tetragonal Sr2PdAg(1 1 0) [P4/mmm, tetragonal], 10.6 Å slab / r²SCAN / surface energy σ 0.6 J m-2
tetragonal Ba2Sc2Sb2P [I4/mmm, tetragonal], neutral Sc-on-Sb antisite (ScSb), 35-atom simulation cell, with respect to the elemental phases / PET-OMat-S (machine-learned potential) / ΔEf 3.8 eV
tetragonal La2ScPt4Al3 [P-4m2, tetragonal], neutral Pt-site vacancy (VPt) (site 1 of 3), supercell size: 30 atoms / HSEsol / DOS within ~0.4 eV of EF 0.534 states/eV per atom
monoclinic Sr5AgO6(0 1 0) [C2/m, monoclinic], 5.3 Å slab / PBEsol / DOS within ~0.2 eV of EF 0.309 states/eV per atom
Ti3Zn3N [Fd-3m] / r²SCAN / DOS within ~0.4 eV of EF 0.683 states/eV per atom
tetragonal In2Sb4O8BrCl [I4/mmm, tetragonal] / SevenNet-l3i5 (machine-learned potential) / formation energy per atom -1.3 eV atom⁻¹
hexagonal BaCuSi [P-6m2, hexagonal], Mn on the Cu site (MnCu), on 1 of 12 sublattice sites / LDA (remark: doubtful: it includes the strain energy of another functional's geometry) / substitution energy 1.1 eV
monoclinic Cu2ZnSiS2Se2 [C2, monoclinic] / HSE06 / formation energy per atom -0.6 eV atom⁻¹
monoclinic Mg3Au2In2Ge2 [Cm, monoclinic] / PBEsol / formation energy per atom -0.2 eV atom⁻¹
tetragonal Zn2Ga [I4/mmm, tetragonal], In on the Ga site (InGa), on 1 of 9 sublattice sites / HISS / DOS within ~0.4 eV of EF 0.206 states/eV per atom
rock-salt GaP, neutral P-on-Ga antisite (PGa), supercell size: 32 atoms / r²SCAN / mean radial displacement of the defect's first coordination shell (positive outward) -0.123 angstrom / maximum host-atom displacement 0.123 angstrom
Cu2GeO3 [Cc], (010) surface, 10.6 Å film / HISS / calculated minimum direct band gap 2.383 eV